First-principles data

RPBE predicts that atomic N adsorbed on bare Cu(111) (coverage 1.14 per nm²) has a shortest bond from adsorbate N to surface Cu of 1.85 angstrom.